DFT results

Crystal & Theory & Remark & Result \\
\hline
Bi (0001) on top of B-type pentoxide-structured Nb$_{2}$O$_{5}$ (110) & r²SCAN+rVV10 with HSE06 band edges & - & E$_{c}$ − E$_{F}$ at the interface 1.16 eV \\
half-Heusler DyNiSb (110) deposited on perovskite YScO$_{3}$ (100) & r²SCAN+rVV10 & - & work of separation per unit area 1.29 J/m^2; shortest interatomic distance across the interface 1.99 angstrom; interface dipole barrier 0.56 eV \\
rhombohedral NaTmS$_{2}$ (10$\bar{1}$4)/orthorhombic Rb$_{2}$S$_{3}$ (010) interface & r²SCAN+rVV10 with HSE06 band edges & 4f levels left out & E$_{v}$(film) - E$_{v}$(substrate) -0.32 eV; E$_{c}$(film) - E$_{c}$(substrate) 0.45 eV \\
a-HfO$_{2}$/crystalline TiWC$_{2}$ interface, interfacial oxygen 4.5 nm⁻² & r2SCAN & a learned potential made the glass; this method failed its lab check & WF_eff 4.052 eV \\